Simulation summary

Al₅InSb₆ (space group P3m1, no. 156), point defect Ge_In, 1 out of 4 | r2SCAN+rVV10 (remark: doubtful: it includes the strain energy of another functional's geometry) | energy of substitution: 1.22 eV
SnTiZr (space group P4/nmm, no. 129), point defect Na_Zr, 1 out of 8 | r²SCAN | energy of substitution: 1.89 eV
Ba2Au5As3 (space group C222), Pb substituting for Au (site 4 of 4), 1 in 15 | PBEsol | energy of substitution: 0.41 eV
Ga₂InN₃ (space group Pmn2₁, no. 31), point defect Cd_In, 1 out of 4 | r²SCAN | energy of substitution: 2.30 eV
HgCd₃S₂Se₂ (space group R3m, no. 160), point defect Li_Hg, 1 out of 4 | PBEsol | energy of substitution: -0.93 eV
AgRbC₂ (space group P4/mmm, no. 123), point defect Sr_Rb, 1 out of 8 | HSE06 (remark: doubtful: it includes the strain energy of another functional's geometry) | energy of substitution: -0.21 eV
Al₅PtMg (space group P4/mmm, no. 123), point defect Zn_Al (11-fold site), 1 out of 20 | HSE06 (remark: doubtful: it includes the strain energy of another functional's geometry) | energy of substitution: 0.21 eV
Y2Ir3PdGa4 (space group C222), Ru substituting for Ir (4-fold site), 1 in 9 | PBEsol | energy of substitution: 0.62 eV
Sn₄Pd₂Sb (space group R3̄m, no. 166), point defect Co_Pd, 1 out of 8 | LDA (remark: doubtful: it includes the strain energy of another functional's geometry) | energy of substitution: 0.92 eV
IrTiSi (space group P31m, no. 157), point defect W_Ti, 1 out of 9 | PET-OMat-S (machine-learned potential) | energy of substitution: 1.56 eV
PtPd₃Ge₂ (space group C2/c, no. 15), point defect Si_Ge, 1 out of 8 | PBEsol | energy of substitution: -0.57 eV
GaNi₂Ca (space group C2/m, no. 12), point defect Na_Ca (20-fold site), 1 out of 9 | LDA (remark: doubtful: it includes the strain energy of another functional's geometry) | energy of substitution: 1.01 eV